With r2SCAN + T-matrix and Boltzmann transport, we obtain for a Ptᵢ center in wurtzite AlN (space group P6₃mc) (neutral charge state, defect density 1×10²⁰ cm⁻³) (remark: this method missed its lab check) an average defect scattering rate of 2 THz phonons from the force-constant difference alone of 0.76 ns⁻¹, an average defect scattering rate of 3 THz phonons from the force-constant difference alone of 4.7 ns⁻¹, an average defect scattering rate of 4 THz phonons from the force-constant difference alone of 21 ns⁻¹, an average defect scattering rate of 6 THz phonons from the force-constant difference alone of 180 ns⁻¹, an average defect scattering rate of 8 THz phonons from the force-constant difference alone of 170 ns⁻¹ and an average defect scattering rate of 12 THz phonons from the force-constant difference alone of 200 ns⁻¹.